Calculated properties

r²SCAN+rVV10 gives PtTiSe2Te2 in Pm, no. 6 (remark: doubtful) a density of states within about 0.2 eV of the Fermi level of 0.130 states/eV per atom. revPBE predicts that NaSrNbBiO6 in F-43m (on the lattice of NaBaNbBiO6) has a density of states within about 0.2 eV of the Fermi level of 0.178 states/eV per atom. r²SCAN predicts that ε-TiH2 (under biaxial strain of -1.6% in the (001) plane) has a density of states within about 0.2 eV of the Fermi level of 0.469 states/eV per atom, a mean Fermi velocity of 2.130 10⁵ m/s, an energy relative to the unstrained cell of 2.426 meV/atom and a mean in-plane stress, positive in tension of -2.171 GPa. LDA gives zincblende BiIn (remark: doubtful) a density of states within about 0.2 eV of the Fermi level of 0.081 states/eV per atom.